DFT results

Formula & Space group & System & Method & Remark & Result \\
\hline
orthorhombic NiSi & Pnma, orthorhombic & MnP-type phase, cell edges b < a < c, stretched along [100] with zero transverse and shear stresses & r2SCAN & - & smallest Christoffel matrix eigenvalue ρv² over all directions at 3.8% tensile strain 21.9 GPa \\
cubic Ag & Fm-3m, cubic & shear plane (110), shear direction [1-10], remaining stresses zero & r2SCAN & - & ρv² of the slowest elastic wave under 12.2% shear strain 6.4 GPa \\
hexagonal ZrB2 & P6/mmm, hexagonal & AlB2 structure, sheared on the (0001) plane in the [2-1-10] direction, all other stresses zero & r2SCAN & past the first instability in r2SCAN & ρv² of the slowest elastic wave under 24.5% shear strain 28.9 GPa \\
hexagonal TaN & P-6m2, hexagonal & WC prototype, [2-1-10] compression, all other stresses zero & r2SCAN & - & ρv² of the softest acoustic phonon as q → 0 (compressive strain ε = 16%) 92.3 GPa; ρv² of the softest acoustic phonon as q → 0 (compressive strain ε = 20%) 22.0 GPa \\
tetragonal WSi2 & I4/mmm, tetragonal & C11b, tension ∥ [101], all other σ_ij = 0 & r2SCAN & past the first instability in r2SCAN & smallest Christoffel matrix eigenvalue ρv² over all directions at 12.5% tensile strain 52.1 GPa \\
monoclinic HfO2 & P2_1/c, monoclinic & baddeleyite, a < b < c, β = 100°, uniaxial tensile stress along [101] & r2SCAN & - & smallest Christoffel matrix eigenvalue ρv² over all directions at 5% tensile strain 35.4 GPa \\
hexagonal AlN & P6_3mc, hexagonal & WZ, [2-1-10] tension, other σ_ij = 0 & r2SCAN & - & smallest Christoffel matrix eigenvalue ρv² over all directions at 15% tensile strain 46.2 GPa \\
Mo & Im-3m & under a constant hydrostatic pressure of 8 GPa, in shear on (112) along [-1-11], other stresses relaxed, stress and strain counted from the hydrostatic state & r2SCAN & - & ρv² of the slowest elastic wave under 17.5% shear strain 11.8 GPa \\
cubic RuAl & Pm-3m, cubic & shear plane (001), shear direction [100], remaining stresses zero & r2SCAN & - & ρv² of the slowest elastic wave under 14% shear strain 69.7 GPa \\
hexagonal Si3N4 & P6_3/m, hexagonal & β-Si3N4 prototype, balanced biaxial tensile strain in (0001), Poisson relaxation allowed along the normal & r2SCAN & - & minimum acoustic tensor eigenvalue ρv² under 12% biaxial strain 55.8 GPa \\
trigonal SiO2 & P3_121, trigonal & alpha-quartz form, [10-10] tensile test, cell otherwise relaxed & r2SCAN & - & smallest Christoffel matrix eigenvalue ρv² over all directions at 42.5% tensile strain 10.6 GPa \\
cubic W & Im-3m, cubic & uniaxial strain ε_zz, z ⊥ (100), ε_xx = ε_yy = ε_xy = 0 & r2SCAN & - & smallest Christoffel matrix eigenvalue ρv² over all directions at 15% tensile strain 27.1 GPa \\